First-principles data

amorphous InGaZnO4 of low density (5.53 g/cm³), O atom (bonded to 2 Ga at 1.79 to 1.80 Å), defect-free, quenched sample 3; HSE06 on r2SCAN geometries (remark: such values missed their lab check; a learned potential made the glass); nuclear quadrupole coupling constant C_Q of ¹⁷O: -6.50 MHz